Computed values

r2SCAN with HSE06 band edges predicts that AuZn on GaN(0001) (remark: this method failed its lab check) has a Schottky barrier to the conduction band of 0.86 eV and a Schottky barrier to the valence band of 2.30 eV.
r2SCAN+rVV10 with HSE06 band edges predicts that the Ag(001)/LiYF4(112) interface has a Schottky barrier to the conduction band of 3.80 eV.